DFT results

[HSE06 on r2SCAN geometries] amorphous indium gallium zinc oxide with an atomic ratio of In:Ga:Zn = 3:2:1, In atom (with a share of the trapped electrons; neighbours O at 2.12, 2.21, 2.22 and 2.34 Å; H at 2.11 Å; nearest metal Ga at 2.53 Å; 1.82 Å from the defect) at an O vacancy holding one H (charge -1; as H on metal; the missing O was bonded to 2 In and 1 Ga; nearest metals Ga at 1.7 Å, In at 1.8 Å, In at 2.2 Å, Ga at 3.1 Å and Ga at 3.4 Å) (remark: such values missed their lab check, which had only other elements; a learned potential made the glass; it may ionize in a larger cell; metals trap two of the electrons, and in HSE06 such forms are almost never as stable as charge +1): QCC C_Q for In-115 = -323 MHz, asymmetry η_Q of the quadrupole coupling tensor = 0.68